Formula, Case, Theory, Remark, Result
amorphous SiO2 with 4.1 OH/nm², "reaction O-H* + Hf(NMe2)4 → O-Hf(NMe2)3* + HNMe2 (Hf(NMe2)4 = tetrakis(dimethylamido)hafnium) at a full inhibitor layer of methanesulfonic acid (bound by MeSO3H + OH* → CH3SO3* + H2O; 3.4 per nm²), less one molecule per cell,, 1.45 nm² cell, gas at 10 Pa", transition-state theory on ωB97M-V//r2SCAN+rVV10, not checked against measurements; one patch of a glass that a learned potential made; the slab has a lower form; with estimated vibrations, log10 of the rate constant of desorption of the gaseous product in s⁻¹ (250 °C) 12.8
the gas-phase dissociation SnMe2(SiH3)⁻ → SnMe(SiH3)⁻ + CH3, -, ωB97M-V//ωB97X-D3(BJ), not checked against measurements, dissociation energy at 0 K 2.37 eV
WOCl4/W(110) adsorption system, -, r2SCAN+rVV10//rev-vdW-DF2, "the same calculation in rev-vdW-DF2 missed its lab check on binding energies; some starts fell apart, so it may be short-lived", harmonic free energy of adsorption at 10 Pa (200 °C) -3.92 eV; harmonic free energy of adsorption at 10 Pa (300 °C) -3.64 eV; harmonic free energy of adsorption at 10 Pa (400 °C) -3.36 eV
anatase-type TiO2 containing 2 interstitial H and 1 Ti-site Ca for every 8 formula units, "lowest arrangement found, stress-free, space group P1", PBEsol, not checked against measurements, "lowest zone-center optical phonon (26-atom cell, no LO-TO splitting) 64 cm-1; highest zone-center optical phonon (26-atom cell, no LO-TO splitting) 3377 cm-1"
isolated neutral Br–Xe diatomic system, "lowest electronic state found, relative to the separate atoms", scalar-relativistic PBE0, not checked against measurements, interaction energy (0.7 Å apart) 945.1 eV; interaction energy (0.8 Å apart) 576.9 eV; interaction energy (0.9 Å apart) 364.6 eV; interaction energy (1 Å apart) 240.7 eV; interaction energy (1.1 Å apart) 164.2 eV; interaction energy (1.2 Å apart) 114.0 eV
the gas-phase dissociative ionization e⁻ + Zn(OMe)2 → Zn(OMe) + OCH3⁺ (rearranged) + 2 e⁻, -, B2GP-PLYP-D3(BJ)//ωB97X-D3(BJ), not checked against measurements, thermochemical threshold energy at 0 K 10.71 eV
an N dangling bond (backed by three Ga) with Se in place of the N near the interface of Al2O3 on GaN(0001), "1.3 Å into the GaN from interface 2, the N face, (000-1), of GaN against Al2O3", HSE06, one site in one model; shallow levels aren't counted, stable charge across the gap of GaN 0.00 e
an extra K atom in hydrogenated amorphous carbon (a-C:H) with 36% H, Fermi level at mid-gap, PBEsol on r2SCAN geometries, not checked against measurements; the glass is a bond-switching model, most stable charge state 1 e